Computed values

At the DFT-r2SCAN level, a neutral Cu vacancy (site 4 of 4) in Cu₃Sr (C2/m) (cell size N_atoms = 36) shows a density of states within about 0.4 eV of the Fermi level of 0.434 states/eV per atom. According to DFT-r2SCAN, Co₄Ti₃ZrGe₄ (Cm) has a mean distance from Ti to its 14 nearest neighbours of 2.829 Å and a mean distance from Zr to its 14 nearest neighbours of 2.881 Å. At the DFT-HSE06 level, substitutional Cl on the Br site (5-fold site) in NiK₂Br₅ (P4/mmm) (site fraction 1/20) (remark: doubtful: the cells may differ in a second way, such as a distortion that only some of them made, so their differences needn't come from the stated change) shows a net spin moment of the cell of 4 μB and a largest spin moment on one atom of 1.515 μB. At the DFT-r2SCAN level, Mo₂P₃As (Cm) shows a density of states within about 0.2 eV of the Fermi level of 0.158 states/eV per atom. According to DFT-r2SCAN, substitutional Cd on the Ca site in In₄Ni₂MgCa (Amm2) (site fraction 1/4) has a density of states within about 0.4 eV of the Fermi level of 0.413 states/eV per atom. According to DFT (LDA), Pt₅PdFe₂ (I4/mmm) (remark: not the ground state) has a bulk modulus of 266 GPa. According to r2SCAN+D3(BJ), Cd substituting for Mg in CaMgAg4 (F-43m) (1 in 4) (remark: doubtful: it includes the strain energy of another functional's geometry) has a substitution energy of -0.04 eV. At the PET-OMAD-S (machine-learned potential) level, Al₃Zn₆Au₂AgLa₁₂ (C2) (remark: doubtful: this method may have relaxed the cell to another structure than the given one) shows a highest zone-centre vibration of the computed cell of 218.2 cm⁻¹ and an energy of mixing from La4AgZn2Al and La4AuZn2Al in the C2/m structure of 0.035 meV/atom. According to DFT-r2SCAN, a neutral Zr self-interstitial in ZrHfC₂ (P-3m1) (36-atom cell, chemical potentials of the pure elements) has a formation energy of 9.21 eV. At the DFT-r2SCAN level, the AuCd-type PtMo(110) surface (t_film = 7.0 Å) shows a calculated band gap of 0.00 eV. At the PET-OMat-S (machine-learned potential) level, In2SnS (I-42d) shows an elastic constant C44 of 20.32 GPa, a Poisson's ratio (Hill average) of 0.318, a longitudinal speed of sound in a polycrystal of 3.344 km/s, a transverse speed of sound in a polycrystal of 1.729 km/s and an elastic Debye temperature of 180.9 K. At the DFT-HSE06 level, a sheet of Th2S2SeH2 shows an electron affinity of 4.18 eV.